DFT results

We ran HSE06 + one-dimensional multiphonon theory on the (Se$_\text{As}$–H$_\text{i}$) defect complex in GaAs (net spin moment: 0 μB for charge +2, 1 μB for charge +1, metastable defect configuration for charge +1) (remark: one charge is never the lowest (negative U); the pair isn't bound at some charges; from an extrapolated curve; such values missed their lab check badly, and real capture can be far faster) and found that its direct nonradiative multiphonon electron capture cross section at T = 300 K, initial charge state +2 is 3e-13 cm², its direct nonradiative multiphonon electron capture cross section at T = 150 K, initial charge state +2 is 6e-13 cm², its direct nonradiative multiphonon electron capture cross section at T = 450 K, initial charge state +2 is 1.8e-13 cm², its C$_{n}$ (300 K, direct multiphonon capture, defect charge q = +2 before capture) is 1.4e-05 cm³/s and its E$_{σ}$ for electron capture near 300 K, initial charge state q = +2 is -0.03 eV. When Tc on Al's site in wurtzite AlN (P63mc) (net spin 0 μB at charge 0 and 1 μB at charge -1, in a metastable form at charge -1) is calculated with HISS + one-dimensional multiphonon theory with HSE06 coupling (remark: from an extrapolated curve; such values missed their lab check badly, and real capture can be far faster), the direct nonradiative multiphonon electron capture cross section at T = 300 K, initial charge state 0 is 1.6e-19 cm².